Simulation summary

| formula | space group | case | functional | remark | result | lab value |
|---|---|---|---|---|---|---|
| ordered Mg0.25Cd0.25Zn0.5S | #156 | (11-20) surface, 7.8 Å slab | DFT (PBEsol) | - | mean nearest-neighbor separation 2.315 Å; z_max − z_min of the slab's atomic positions 6.515 Å; minimum distance between any two atoms 2.238 Å | - |
| PbF4 | I4/mmm | - | r2SCAN+D3(BJ) | doubtful | direction-averaged hole mass m_h (harmonic mean) 3.593 m₀ | - |
| γ-CuCl | - | (110) surface, 5.8 Å slab | HSEsol | doubtful: the cells may differ in a second way, such as a distortion that only some of them made, so their differences needn't come from the stated change | calculated band-gap energy 3.01 eV | bulk CuCl (F-43m): band gap = 3.3 eV |
| BN | P-6m2 | sheet, 4 layers | rev-vdW-DF2 | - | cleavage energy E_cl 0.39 J/m^2 | - |
| Al6As2PSb3 | #157 | - | DFT (PBE) | doubtful: the gap is so narrow that the bands may be inverted | m_e* 0.11 m₀ | - |
| ordered Al0.5Ga1.5NP | #156 | - | WC | - | density of states within about 0.4 eV of the Fermi energy 0.078 states/eV per atom | - |
| SnSSe | #156 | V_S^{×} (site 2 of 2), 24-atom supercell, referenced to the pure elements | PET-MAD-S 1.6 (machine-learned potential) | doubtful: it includes the strain energy of another functional's geometry | E_f 1.72 eV | - |
| Bi2Te2S | #160 | nanosheet, 1 ML | DFT-LDA | - | m_e* 0.10 m₀ | - |
| ordered Cd0.75Zn0.25Se0.75Te0.25 | #156 | - | HSE06 hybrid DFT | - | calculated widest DOS gap near the Fermi level E_F 1.521 eV; calculated ε(lowest unoccupied) − ε(highest occupied) 1.521 eV | - |
| Al2AsSb | Cm | - | MACE-MPA-0+D3(BJ) (machine-learned potential) | - | compression modulus 70 GPa | - |
| CoNi3Si8 | Pm-3m | - | DFT (PBEsol) | - | density of states within about 0.4 eV of the Fermi energy 0.190 states/eV per atom | - |
| 2H-WS2 | P63/mmc | sheet, 3 layers | r2SCAN meta-GGA | - | calculated E_g^dir 1.915 eV | bulk WS2 (P63/mmc): smallest direct gap = 1.98 eV (300 K, A exciton transition energy, exciton binding not added) |